Computed values

Within DFT (PBEsol), Ga4Al2P3N3 (space group #21) is found to have a hole mass (harmonic mean over directions) of 0.493 m_e, a shear modulus (Hill average) of 68.73 GPa, a Young's modulus (Hill average) of 173.9 GPa, a highest zone-centre vibration of the computed cell of 601.5 cm⁻¹, an energy of mixing from Ga2AlN3 and Ga2AlP3 in the I-4m2 structure of 166.0 meV/atom and a Poisson's ratio (Hill average) of 0.265.

A neutral Pt-on-Se antisite in SnPtS2Se2 (space group #10) (24-atom cell, chemical potentials of the pure elements) was studied in PET-MAD-S 1.6+D3(BJ) (machine-learned potential), where its defect formation energy equals 1.80 eV.

Within DFT (PBE), Mg6AsP2Br3 (space group #155) is found to have a volume of 25.5 Å³/atom.

Bi3SbS2Te3Se (space group Cm) was studied in r2SCAN+rVV10, where its energy of mixing from Bi3SbS2Te4 and Bi3SbS2Se4 in the Cm structure equals 7.988 meV/atom.

Within DFT (PBEsol), Br substituting for Te in Zr6FeTe2 (space group P31m) (1 in 6) is found to have a substitution energy of 1.22 eV.

The neutral As self-interstitial in Ca2AsH (space group #123) (32-atom cell, chemical potentials of the pure elements) was studied in MACE-MPA-0 (machine-learned potential), where its defect formation energy equals 1.02 eV.

The (001) surface of Co2Cu3 (space group Immm) (6.3 Å film) was studied in DFT-LDA, where its work function equals 4.02 eV.

the (11-20) GaAlSbAs surface (space group #160) (4.2 Å slab) was studied in DFT (PBEsol), where its electron affinity equals 3.76 eV.

A sheet of HfSSe (space group P3m1) (3 layers) was studied in HSE06@PBE, where its calculated band gap equals 1.38 eV.

A neutral Al vacancy (site 2 of 2) in AlF3 (space group Cmcm) (24-atom cell) was studied in DFT (PBE), where its net spin moment of the cell equals 3 μB and its largest spin moment on one atom equals 0.448 μB.

Co2AsSb (space group #8) was studied in SevenNet-0 (machine-learned potential), where its energy of formation equals -0.24 eV/atom.

A neutral Ge vacancy defect (site 1 of 2) in SnGeSiN4 (space group #6) (28-atom simulation cell) was studied in DFT (PBEsol) (remark: doubtful), where its net spin moment of the cell equals 4 μB and its largest spin moment on one atom equals 0.563 μB.